First-principles data

[PET-OMAD-S (machine-learned potential)] K₂NbBiO₆ (Fm3̄m): longitudinal acoustic velocity (polycrystalline average) = 6.687 km/s, vt (polycrystal) = 3.959 km/s, Debye characteristic temperature from elastic data = 547.0 K